1. orthorhombic Ni4Pt3Co2Fe3 [Pmm2], point defect Pd_Ni (next to 4 Fe, 2 Ni and 6 Pt), 1-in-16 replacement: GGA-PBEsol density of electronic states g(E) within roughly 0.4 eV on either side of the Fermi level 0.827 states/eV per atom, degree of spin polarisation around E_F -45.33 %, total spin moment per cell 62.54 μB, max. atomic spin moment m_s 3.034 μB
2. pyrite-type GeN2(001) surface [Pa-3], 11.7 Å slab: LDA ionization potential 5.3 eV
3. orthorhombic CdSn3Te4 [Cmmm]: GGA-PBEsol θ_D^el 194.5 K
4. orthorhombic BiY6Mg5 [Immm], neutral point defect V_Mg (site 2 of 3), 24 atoms per supercell: r²SCAN density of electronic states g(E) within roughly 0.4 eV on either side of the Fermi level 0.890 states/eV per atom
5. tetragonal Al4InPSb4(100) surface [I-4], 19.2 Å slab: HSE12 CBM depth below vacuum 4.1 eV
6. orthorhombic silver indium disulfide (AgInS2) [Pmn2_1], point defect As_S (next to 1 Ag and 3 In), 1-in-16 replacement: HSE density of electronic states g(E) within roughly 0.4 eV on either side of the Fermi level 0.107 states/eV per atom
7. PbN3Br [Pnma], (010) surface, 8.4 Å film: HSE surface energy γ 0.1 J/m^2
8. monoclinic Al3GaW3Ge2 [C2], neutral point defect C_i, 27-atom simulation cell, with respect to the elemental phases: r2SCAN+D3(BJ)+SOC (remark: doubtful: it includes the strain energy of another functional's geometry) defect formation energy 2.2 eV
9. tetragonal ordered Zr0.8Ti0.2Zn(110) surface [P4/mmm], 6.9 Å slab: r²SCAN mean nearest-neighbour distance 2.787 Å, film thickness measured between the outermost atomic centers 4.789 Å, shortest nearest-neighbor distance 2.608 Å
10. tetragonal Al8Fe4Zr [I4/mmm], neutral point defect Zr_Fe, 26-atom simulation cell, with respect to the elemental phases: HSE (remark: doubtful: it includes the strain energy of another functional's geometry) defect formation energy 2.9 eV
11. rhombohedral AgPt2Mg4 [R-3m]: GGA-PBEsol V/N 18 Å³ per atom
12. monoclinic ZrHf4C2N3(100) surface [C2/m], 9.3 Å slab: HSE12 electron work function 3.8 eV
13. FePt3Au2 [C2/m]: PBEsol+DMFT calculated electronic band gap 0.0 eV
14. tetragonal dirubidium manganese tetrachloride (Rb2MnCl4) [I4/mmm], point defect O_Cl (next to 1 Mn), 1-in-16 replacement: HSE a-axis lattice constant 5.067 Å, c lattice constant 16.10 Å, average distance from the impurity site to its closest neighbour 1.678 Å, change in average atomic volume -1.735 %
15. ScTi2Ga4 [I4/mmm], (101) surface, 4.2 Å film: LDA (remark: doubtful: it includes the strain energy of another functional's geometry) surface energy γ 1.7 J/m^2
16. monoclinic Ga3In4As4Sb3 [Cm], neutral point defect As_i, 42 atoms per supercell: r²SCAN (remark: doubtful: the cell, or its vacuum, may be too small for this result) largest host-atom relaxation distance 2.170 Å
17. rhombohedral Bi2BaO4 [R-3m], two-dimensional (2D) nanosheet, 1-layer-thick film: TASK orientationally averaged effective hole mass (harmonic average) 0.877 mₑ
18. tetragonal In4Ti5(110) surface [I4/mmm], 7.1 Å slab: GGA-PBEsol surface energy γ 1.8 J/m^2
19. tetragonal VNbTi(110) surface [P4/nmm], 8.9 Å slab: r2SCAN+rVV10 surface energy γ 2.4 J/m^2
20. monoclinic NbBaP2O8 [C2/m], neutral point defect V_O (site 1 of 3), 36-atom simulation cell, with respect to the elemental phases: r²SCAN defect formation energy 4.5 eV
21. monoclinic BiPb2ScO6 [P2_1/c]: r²SCAN (remark: doubtful) electron effective mass 0.56 mₑ
22. Hf4Cu3AgGe8 [I-42m]: r²SCAN E_f -0.4 eV/atom
23. rhombohedral TiWHf2C4 [R3m], neutral point defect V_C (next to 3 Hf and 3 Ti), 32-atom simulation cell, with respect to the elemental phases: GGA-PBEsol defect formation energy 1.0 eV
24. tetragonal Al4Au3La2Ge [P-4m2], neutral point defect La_i, 30 atoms per supercell: r²SCAN largest host-atom relaxation distance 2.352 Å